HSE06-D3(BJ)//r2SCAN+rVV10 predicts that FC6H4NH2 adsorbed on amorphous SiO2 surface with an OH density of 4.1 nm⁻² (1.45 nm² supercell) (remark: not checked against measurements; one patch of a glass that a learned potential made; the slab has a lower form) has a non-dissociative adsorption energy (negative if bound) of -1.21 eV.